Simulation summary

The etch step *Zr + *OH + HF(g) → *Zr-F + H2O(g) (HF turning OH into H2O) on hydroxylated monoclinic ZrO2(-111), with 2.3 terminal OH, 2.3 bridging OH and 2.3 H2O per nm² (1.33 nm² surface cell) was studied in r2SCAN+rVV10, where its length of the new Zr-F bond in the product equals 2.03 Å.